{"formula": "KBiO2", "sg": "C2/c", "case": "tin incorporated on the bismuth sublattice (SnBi), 1/8 substitution", "xc": "HSE06", "remark": "doubtful: it includes the strain energy of another functional's geometry", "ΔE_sub [eV]": 0.1}